First-principles data

M'-YTaO4 (P2/c), interstitial O, in the growth that favours it most | r2SCAN with HSE06 band edges | E_form (E_F at midgap) 2.18 eV
AgBiS2 (silver bismuth sulfide) (R-3m), H interstitial defect, at the allowed chemical potentials that minimize its formation energy | r2SCAN with HSE06 band edges | E_form (E_F at midgap) 1.29 eV
La2O4 (C2/m), O-site F, 4i site, fractional coordinates 0.15, 0, 0.86, in equilibrium with the competing phases the host would decompose into | r2SCAN with HSE06 band edges (remark: further charges may be stable) | E_form (E_F at midgap) 0.36 eV
In2Se3 (Cc), Zn on In's site, site 4a at 0.03 0.26 0.5, in the growth that favours it most | r2SCAN+rVV10 with HSE06 band edges (remark: further charges may be stable) | E_form (E_F at midgap) 0.62 eV
As3SbSe6 (P21/m), As-site Sn, Wyckoff 2e, fractional coordinates (0.91, 0.25, 0.15), defect formation energy minimized over allowed chemical potentials | r2SCAN+rVV10 with HSE06 band edges | E_form (E_F at midgap) 0.23 eV
CuGeS7Y3 (P63), Ge-site Al, at the allowed chemical potentials that minimize its formation energy | r2SCAN with HSE06 band edges (remark: further charges may be stable) | E_form (E_F at midgap) -0.18 eV
BaP10Si7 (P1), Si interstitial, at the allowed chemical potentials that minimize its formation energy | r2SCAN with HSE06 band edges (remark: further charges may be stable) | E_form (E_F at midgap) 1.02 eV
Li2HfO3 (C2/c), interstitial O, in the growth that favours it most | r2SCAN with HSE06 band edges | E_form (E_F at midgap) 2.39 eV